We ran r2SCAN on the 193Ir Mössbauer parameters of Ti2Co2Ir2ZnIn (P-4m2) and found that its Ir isomer shift relative to Ir metal is 0.76 mm/s.

When the 193Ir Mössbauer parameters of CaIr4Ge6 (I-42m) is calculated with r2SCAN, the Ir isomer shift relative to Ir metal is -0.25 mm/s.

We ran r2SCAN on the 193Ir Mössbauer parameters of Mg6IrAg5 (Immm) and found that its Ir isomer shift relative to Ir metal is 0.13 mm/s.

When the 193Ir Mössbauer parameters of IrCu3 (P4/nmm) is calculated with r2SCAN, the Ir isomer shift relative to Ir metal is 0.19 mm/s.

When the 193Ir Mössbauer parameters of Sr2TiIrO6 (C2/m) is calculated with r2SCAN, the Ir isomer shift relative to Ir metal is -0.97 mm/s.

When the 193Ir Mössbauer parameters of Zr3Ir2AuAl3 (P-62m) is calculated with r2SCAN, the Ir isomer shift relative to Ir metal is 1.56 mm/s.

We ran r2SCAN on the 193Ir Mössbauer parameters of BaHfIr (P4/nmm) and found that its Ir isomer shift relative to Ir metal is 2.81 mm/s.

We ran r2SCAN on the 193Ir Mössbauer spectrum of Fe2Ir (Cmcm) and found that its Ir isomer shift relative to Ir metal is 0.26 mm/s.

We ran r2SCAN on the 193Ir Mössbauer spectrum of NbMnCoIr (Pmmm) and found that its Ir isomer shift relative to Ir metal is 1.46 mm/s.

We ran r2SCAN on the 193Ir Mössbauer parameters of Y5Ir2In (I4/mcm) and found that its Ir isomer shift relative to Ir metal is 2.45 mm/s.

We ran r2SCAN on the 193Ir Mössbauer parameters of BaIrZn3 (Imma) and found that its Ir isomer shift relative to Ir metal is 0.46 mm/s.

When the 193Ir Mössbauer spectrum of Ba2Ir2Ge2B (C2/m) is calculated with r2SCAN, the Ir isomer shift relative to Ir metal is 0.87 mm/s.

We ran r2SCAN on the 193Ir Mössbauer spectrum of HfZr2IrAg2Al3 (Amm2) and found that its Ir isomer shift relative to Ir metal is 1.40 mm/s.

When the 193Ir Mössbauer parameters of La8Ir3AsTe4 (R-3m) is calculated with r2SCAN+rVV10, the Ir isomer shift relative to Ir metal is 3.58 mm/s.

When the 193Ir Mössbauer spectrum of Ca3IrIn3Ge2 (P-62m) is calculated with r2SCAN, the Ir isomer shift relative to Ir metal is -0.08 mm/s.

When the 193Ir Mössbauer spectrum of Mg6IrIn2 (Immm) is calculated with r2SCAN, the Ir isomer shift relative to Ir metal is 0.10 mm/s.

When the 193Ir Mössbauer parameters of MgHfIrAl (F-43m) is calculated with r2SCAN, the Ir isomer shift relative to Ir metal is 0.88 mm/s and the Ir quadrupole splitting is 0.00 mm/s.

When the 193Ir Mössbauer spectrum of Ca2IrPd3Ga4 (P-4m2) is calculated with r2SCAN, the Ir isomer shift relative to Ir metal is -0.09 mm/s.

We ran r2SCAN on the 193Ir Mössbauer parameters of Tb3Ir4Ge13 (Pm-3n) and found that its Ir isomer shift relative to Ir metal is -0.08 mm/s.

When the 193Ir Mössbauer parameters of Sr4IrSn (C2/c) is calculated with r2SCAN, the Ir isomer shift relative to Ir metal is 1.61 mm/s.

We ran r2SCAN on the 193Ir Mössbauer spectrum of IrCu5Zn6 (Cmmm) and found that its Ir isomer shift relative to Ir metal is -0.55 mm/s.

When the 193Ir Mössbauer parameters of Ni3Ir (Cmmm) is calculated with r2SCAN, the Ir isomer shift relative to Ir metal is 1.10 mm/s.

When the 193Ir Mössbauer parameters of MgCo2IrC (P4/mmm) is calculated with r2SCAN, the Ir isomer shift relative to Ir metal is 0.04 mm/s.

We ran r2SCAN on the 193Ir Mössbauer spectrum of Y3IrS2 (I4/mmm) and found that its Ir isomer shift relative to Ir metal is 3.28 mm/s.

We ran r2SCAN on the 193Ir Mössbauer parameters of CoIr2 (Immm) and found that its Ir isomer shift relative to Ir metal is 0.56 mm/s.

When the 193Ir Mössbauer parameters of Ni2RhIr2 (P-3m1) is calculated with r2SCAN, the Ir isomer shift relative to Ir metal is 0.62 mm/s.

We ran r2SCAN+rVV10 on the 193Ir Mössbauer parameters of Rb2AgIrCl6 (Fm-3m) and found that its Ir isomer shift relative to Ir metal is -2.15 mm/s and its Ir quadrupole splitting is 0.00 mm/s.

We ran r2SCAN on the 193Ir Mössbauer parameters of CaIrGe (P21/c) and found that its Ir isomer shift relative to Ir metal is 0.05 mm/s.

When the 193Ir Mössbauer parameters of W2Ir2PtB5 (Imm2) is calculated with r2SCAN, the Ir isomer shift relative to Ir metal is -0.17 mm/s.

When the 193Ir Mössbauer parameters of Ti2MnIr (Fm-3m) is calculated with r2SCAN, the Ir isomer shift relative to Ir metal is 2.12 mm/s and the Ir quadrupole splitting is 0.00 mm/s.

When the 193Ir Mössbauer spectrum of Ti2Ni2Ir2ZnAl (P-4m2) is calculated with r2SCAN, the Ir isomer shift relative to Ir metal is 1.06 mm/s.

When the 193Ir Mössbauer parameters of CoNi4Ir (P-1) is calculated with r2SCAN, the Ir isomer shift relative to Ir metal is 0.90 mm/s.